DFT results

Crystal & Symmetry & Theory & λ at the reflectance dip [nm] & Reflectance at the dip [%] \\
\hline
Ta$_2$RhC & R-3m & DFT-r2SCAN & 440 & 44 \\
PdCuZnAl & P4mm & DFT-r2SCAN & 470 & 37 \\
LaGaAl & Pnma & DFT-r2SCAN & 610 & 54 \\
La2AgAu2 & P4/mbm & DFT-r2SCAN & 410 & 32 \\
Mg14HfBi & P-6m2 & DFT-r2SCAN & 580 & 73 \\
Sr$_3$Mn$_2$O$_5$Cl$_2$ & I4/mmm & r2SCAN+U & 400 & 5 \\
Sr$_2$Sn$_3$ & Immm & DFT-r2SCAN & 630 & 46 \\
RhAuBi$_4$ & C2/c & r2SCAN+rVV10 & 500 & 55 \\
In$_3$Sn$_2$ & Immm & DFT-r2SCAN & 580 & 83 \\
Zr$_4$PN$_2$S & P-6m2 & DFT-r2SCAN & 520 & 50 \\
Sc4Pt5Zn & P4/mmm & DFT-r2SCAN & 420 & 26 \\
Ba2NiBiN & P4/mmm & r2SCAN+rVV10 & 500 & 34 \\
La$_2$Rh$_3$IrGa$_4$ & P-4m2 & DFT-r2SCAN & 630 & 52 \\
Ba$_2$Zn$_3$In$_4$Ge & P-4m2 & DFT-r2SCAN & 480 & 55 \\
CaMg$_2$Pt$_2$ & I4/mmm & DFT-r2SCAN & 640 & 46 \\
La2Ir3Pd2B4 & Fmmm & DFT-r2SCAN & 460 & 37 \\